First-principles data

orthorhombic tungsten diphosphide, (100) in-plane biaxial strain of +1% by DFT (r2SCAN) -> softest optical mode frequency at q = 0 (negative if unstable) 158.5 cm⁻¹